compound	symmetry	functional	smallest same-spin direct gap from G0W0 on top of HSE06 [eV]	CBM spin splitting ΔE$_{CBM}$ (G₀W₀/HSE06) [eV]	HSE06+G0W0 band gap [eV]	exchange splitting of the valence band maximum from G0W0 on top of HSE06 [eV]
Mn$_2$V$_3$O$_8$	C2/m	G0W0 from HSE06	2.66	0.00	2.58	0.00